At the r2SCAN level, VSe (P6_3/mmc) (uniaxial strain ε = -1% along [0001]) (remark: not the ground state) shows a lowest optical phonon at the zone centre (negative if imaginary) of 150.6 cm⁻¹. At the PBEsol level, ZnPdRhY (F-43m) shows a lowest optical phonon at the zone centre (negative if imaginary) of 122.3 cm⁻¹. At the r2SCAN level, Ga2MgSiO6 (I4/m) shows a lowest optical phonon at the zone centre (negative if imaginary) of -350.6 cm⁻¹. According to HSE12s+SOC, RhPt3 (Pm-3m) (6 GPa) has a lowest optical phonon at the zone centre (negative if imaginary) of 137.8 cm⁻¹. According to PBEsol, NiPt2CoSi2 (R3m) (+0.75% equibiaxial strain in (0001)) has a lowest optical phonon at the zone centre (negative if imaginary) of 106.6 cm⁻¹. At the PET-MAD-S 1.6 (machine-learned potential) level, W2HfN2 (Immm) shows a lowest optical phonon at the zone centre (negative if imaginary) of 114.6 cm⁻¹. At the PBEsol level, Ni2Rh3Ca2B4 (Fmmm) shows a lowest optical phonon at the zone centre (negative if imaginary) of 103.9 cm⁻¹, an electron-phonon coupling constant λ of 0.248 and an electrons' mean free path at 300 K of 9.821 nm. According to r2SCAN, Al5CoTi (P4/mmm) has a lowest optical phonon at the zone centre (negative if imaginary) of 200.7 cm⁻¹. According to LDA, Y2CBr2 (R-3m) has a lowest optical phonon at the zone centre (negative if imaginary) of 82.39 cm⁻¹. At the HSEsol level, ZnNb2 (P4/nmm) shows a lowest optical phonon at the zone centre (negative if imaginary) of 72.99 cm⁻¹. According to PBEsol, In3Zr (I4/mmm) (+1.2% equibiaxial strain in (001)) has a lowest optical phonon at the zone centre (negative if imaginary) of 77.58 cm⁻¹. According to r2SCAN, Rb3ClI2 (P-3m1) has a lowest optical phonon at the zone centre (negative if imaginary) of 40.43 cm⁻¹. At the PBEsol level, isoferroplatinum (Pt3Fe) (remark: not the ground state) shows a lowest optical phonon at the zone centre (negative if imaginary) of 109.5 cm⁻¹. According to PBEsol, Na2SiTeO6 (R3) has a lowest optical phonon at the zone centre (negative if imaginary) of 185.9 cm⁻¹, a mean electronic relative permittivity of 3.225, a long-wavelength refractive index (mean over directions) of 1.796 and a birefringence (extraordinary less ordinary index) of -0.232. According to PBEsol, open-framework Si (Si24) (+2.25% [010]/[001] shear strain) has a lowest optical phonon at the zone centre (negative if imaginary) of 54.76 cm⁻¹. According to PBEsol, AuBO2 (Cc) has a lowest optical phonon at the zone centre (negative if imaginary) of 78.86 cm⁻¹.